Al1 Ga1 N2 (space group P3m1, #156), -0.5% biaxial strain parallel to (0001) | HSE06@PBE | calculated lowest direct band-gap energy E_dir: 3.751 eV
3C-SiC, +3% biaxial strain parallel to (111) | rSCAN | strain energy: 33.36 meV atom⁻¹ | average in-plane normal stress (+ tensile, − compressive): 16.36 GPa